Formula & Theory & Remark & Common logarithm of the high-pressure limiting rate coefficient in cm³ molecule⁻¹ s⁻¹ at 100 °C & Common logarithm of the high-pressure limiting rate coefficient in cm³ molecule⁻¹ s⁻¹ at 200 °C & Common logarithm of the high-pressure limiting rate coefficient in cm³ molecule⁻¹ s⁻¹ at 300 °C & Common logarithm of the high-pressure limiting rate coefficient in cm³ molecule⁻¹ s⁻¹ at 400 °C \\
\hline
gas-phase ligand-exchange reaction Rh(CH₂CHCH₂)(CO)₂ + Al(CH₃)₃ → Rh(CH₃)(CO)₂ + Al(CH₂CHCH₂)(CH₃)₂ & transition-state theory with Eckart tunneling on r²SCAN-D4//ωB97X-D3(BJ) & not checked against measurements; in ωB97M-V at 300 °C it's limited by the products' separation, so only an upper bound & -29.2 & -24.7 & -21.7 & -19.6 \\